Compound & Space group & System & Functional & Remark & Result \\
\hline
Ba1 Ca1 In1 Zn1 & F$\bar{4}$3m & neutral interstitial H atom (H$_{\mathrm{i}}$), 32-atom cell & hybrid DFT (HSE06) & - & density of states within about 0.4 eV of the Fermi level 0.568 states/eV per atom \\
ordered Hf$_{0.25}$Zr$_{0.75}$SeTe & Cm & substitutional Sb impurity at the Te site (SbTe) (site 4 of 4), 25% Sb & rMS-RPBEl & - & density of states within about 0.4 eV of the Fermi level 0.325 states/eV per atom \\
ordered Sc$_{1.5}$Al$_{0.5}$N & P6$_3$/mmc & - & r2SCAN+D3(BJ)-ATM & - & density of states within about 0.4 eV of the Fermi level 0.324 states/eV per atom \\
Ca2Mg3Au2Ga & Cm & neutral Au vacancy (next to 3 Ca, 1 Ga and 5 Mg), 48-atom cell & vdW-DF-cx & - & density of states within about 0.4 eV of the Fermi level 0.489 states/eV per atom \\
Pt2Cu3Al4 & P2/m & Zn substituting for Cu (next to 5 Al, 2 Cu and 3 Pt), 1 in 12 & hybrid DFT (HSE06) & - & density of states within about 0.4 eV of the Fermi level 0.281 states/eV per atom \\
Cr1 Ge1 Zr1 & P31m & - & r2SCAN+rVV10 & - & density of states within about 0.4 eV of the Fermi level 0.531 states/eV per atom; spin polarisation near the Fermi level -15.76 %; largest spin moment on one atom 2.630 μB \\
Co1 Ge2 Pt1 & P2$_1$/m & neutral Co antisite on the Pt site (CoPt), 32-atom cell & DFT-PBEsol & - & density of states within about 0.4 eV of the Fermi level 0.395 states/eV per atom \\
N5 Zr6 & C2/m & - & DFT-PBEsol & - & density of states within about 0.4 eV of the Fermi level 0.361 states/eV per atom; shear modulus (Hill average) 127.9 GPa; Young's modulus (Hill average) 323.6 GPa; Poisson's ratio (Hill average) 0.265; longitudinal speed of sound in a polycrystal 7.446 km/s; transverse speed of sound in a polycrystal 4.211 km/s \\
Hf1 Nb1 Zn2 & P4/mmm & substitutional Ti impurity at the Hf site (TiHf), 1 in 8 & HSE03 & - & density of states within about 0.4 eV of the Fermi level 0.477 states/eV per atom \\
C3 N1 S4 Y8 & R$\bar{3}$m & neutral S vacancy (VS) (site 2 of 2), 32-atom cell & hybrid DFT (HSE06) & - & density of states within about 0.4 eV of the Fermi level 0.165 states/eV per atom \\
Cr1 N1 Nb1 & P4/nmm & substitutional vanadium impurity at the Nb site, 12.5% V & OFR2 & - & density of states within about 0.4 eV of the Fermi level 0.410 states/eV per atom \\
NaCl-type ErS & - & - & DFT-PBEsol & not the ground state & density of states within about 0.4 eV of the Fermi level 3.046 states/eV per atom; spin polarisation near the Fermi level -93.32 %; largest spin moment on one atom 2.336 μB \\